[PBE+rVV10L] TaNb2Ge6 [C222] (remark: doubtful: it includes the strain energy of another functional's geometry): energy of mixing from TaGe2 and NbGe2 in the P6222 structure = -1.184 meV/atom
[DFT (PBEsol)] ordered W0.75Mo0.25O3 [P4], vanadium substitutional on W (site 1 of 3), on 1 of 6 sublattice sites: lattice constant a = 5.263 Å, lattice constant c = 7.949 Å, mean distance from the doped site to its 5 nearest neighbours = 1.826 Å, change in volume per atom = 1.863 %
[DFT (PBE)] GaAl2AsSb2 [P3m1], Se substituting for Sb (next to 1 Al and 3 Ga), 1 in 8 (remark: doubtful): net spin moment of the cell = 0.204 μB, largest spin moment on one atom = 0.015 μB
[PET-OMat-S (machine-learned potential)] La3Ac [Pm-3m]: transverse speed of sound in a polycrystal = 1.215 km/s, elastic Debye temperature = 119.2 K
[RPBE] GaAl2SbAs2 [I-4m2], (100) surface, 4.2 Å film (remark: doubtful: it includes the strain energy of another functional's geometry): surface energy = 0.42 J/m²
[hybrid DFT (HSE06)] Hf2ZrSe6 [C2/m]: calculated smallest direct gap = 1.123 eV
[r2SCAN+D3(BJ)] tetragonal BiOBr [P4/nmm], neutral Bi-site vacancy, 24-atom host supercell, chemical potentials taken from the elemental phases (remark: doubtful): formation energy = 7.22 eV
[LDA (VWN)] TaNb2 (0 0 1) [Fmmm], film thickness 21.1 Å: calculated band gap = 0.00 eV
[PBEsol+D3] beta-Ge3N4 (0001) [P6_3/m], film thickness 6.2 Å: ionization energy = 6.13 eV
[PET-OMAD-S (machine-learned potential)] Pt2SSe3 [P3m1], neutral S vacancy, 24-atom cell, from the pure elements (remark: doubtful: it includes the strain energy of another functional's geometry): formation energy = 1.88 eV
[MACE-MPA-0 (machine-learned potential)] FeCoSi4 [R-3m], Al substitutional on Fe, on 1 of 4 sublattice sites: substitution energy = 2.29 eV
[DFT (r2SCAN)] Nb2MoCN2 [P-6m2], In substitutional on Mo, on 1 of 4 sublattice sites: substitution energy = 3.69 eV
[PET-MAD-S 1.6 (machine-learned potential)] ordered Ba0.5Sr0.5Si6 [Amm2]: transverse speed of sound in a polycrystal = 3.742 km/s, elastic Debye temperature = 457.7 K
[DFT (PBEsol)] MgLuYAl [F-43m], (110) surface, 10.2 Å film: mean distance to the nearest neighbour = 3.080 Å, distance between the film's outermost nuclei = 8.280 Å, shortest distance between two atoms = 3.046 Å
[PET-OMat-S (machine-learned potential)] NiIrGe [P4/nmm], (001) surface, 6.1 Å film: surface energy = 1.41 J/m²
[DFT (PBE)] Al3N2P [P3m1]: density of states within about 0.4 eV of the Fermi level = 0.055 states/eV per atom